Computed values

With r2SCAN+rVV10, we obtain for a shorted capacitor of polar (Pca21) Hf0.5Zr0.5O2 (001) between Ti-ended TiN(111) electrodes (8 cation planes thick, ordered alloy, at +2% biaxial strain, rock-salt TiN strained to fit the film, abrupt single-domain model, polarization counted from cubic fluorite, at the interface that the polarization points toward) (remark: not checked against measurements; the film reconstructed here) an areal density of contacts from the film's Hf to the electrode's Ti of 13.3 per nm², a shortest length of contacts from the film's Hf to the electrode's Ti of 2.91 Å and a mean length of contacts from the film's Hf to the electrode's Ti of 3.42 Å.